According to r²SCAN, KAg2HfF8 in P-1, #2 has a sizes of spin moments (with spin-orbit coupling, Ag) of 0.29 μB.
At the r²SCAN level, BaNiPu2N4 in Cmcm, #63 shows a sizes of spin moments (with spin-orbit coupling, Ni) of 0.95 μB, a sizes of spin moments (with spin-orbit coupling, Pu) of 3.28 μB, a sizes of spin moments (with spin-orbit coupling, N) of 0.26 μB and a net spin moment (with spin-orbit coupling) of 5.71 μB per formula unit.